DFT results

At the ωB97M-V//r²SCAN+rVV10 level, the reaction O-SiH(NMe2)2* + NH3 → O-SiH(NH2)(NMe2)* + HNMe2 (co-reactant's ligand exchange; following O-H* + SiH(NMe2)3 → O-SiH(NMe2)2* + HNMe2; the grafted Si is bonded to one O of the surface) on OH-terminated α-cristobalite SiO2(101), 4.9 single SiOH/nm² (slab model with a 1.63 nm² lateral cell) (remark: r2SCAN+rVV10 missed its lab check on barriers; a higher saddle may lie on the way; the saddle covers only a later part of the step; the saddle may be that of another motion) shows an activation energy (largest minimum-to-saddle rise) of 0.70 eV and a transition state energy with respect to the isolated reactants of 0.04 eV.